Simulation summary

1. perovskite (SrZrO₃)_8 containing 1 Zr-site Y and 1 O-site F, lowest-energy configuration found, zero stress, space group P1, pseudocubic axes with a ≤ b ≤ c: r2SCAN+rVV10 (remark: not checked against measurements) unit cell parameter a 4.119 angstrom, cell parameter along the b axis 4.120 angstrom, unit-cell dimension c 4.122 angstrom, volume per f.u. 69.95 Å³, ⟨B–X–B⟩ angle (B = octahedral cation, X = bridging anion) 154.1 °, max(abs(α − 90°), abs(β − 90°), abs(γ − 90°)) 0.6 °
2. perovskite PbTiO₃ with 1 Ti replaced by Zr in a supercell of 8 formula units, SG P4mm, σ_ij = 0, pseudocubic a ≤ b ≤ c: DFT (LDA) (remark: not checked against measurements; functionals give different forms of the perovskite cell) unit cell parameter a 3.884 angstrom, cell parameter along the b axis 3.884 angstrom, unit-cell dimension c 4.091 angstrom, volume per f.u. 61.73 Å³, ⟨B–X–B⟩ angle (B = octahedral cation, X = bridging anion) 168.0 °
3. (Mg, Si) co-doped layered hexagonal AlN with 16.7% Mg and 16.7% Si on the cation sites, layers held flat, epitaxially strained to the (0001) plane of the wurtzite phase at +3% biaxial strain, single Al₃₂Mg₈Si₈N₄₈ SQS: DFT (LDA) (remark: not checked against measurements) a lattice parameter 3.193 angstrom, cell length c 4.223 angstrom
4. (Mg, Hf) co-doped layered hexagonal GaN with 8.33% Mg and 8.33% Hf on the cation sites, layers held flat, epitaxially strained to the (0001) plane of the wurtzite phase at 0% biaxial strain, single Ga₄₀Mg₄Hf₄N₄₈ SQS: DFT-r2SCAN (remark: not checked against measurements) a lattice parameter 3.235 angstrom, cell length c 5.005 angstrom